Within PBEsol ΔSCF on r2SCAN geometries, Cl on O's site next to Na on Cu's site in Cu2O (space group Pn-3m) (charge +1, atom: Cu with 2 O at 1.98 to 1.99 Å and 4 Cu at 2.38 to 2.58 Å, 2.6 Å from the defect) (remark: such values missed their lab check, which had only other elements) is found to have a Cu 2p XPS chemical shift relative to the defect-free host of 0.27 eV.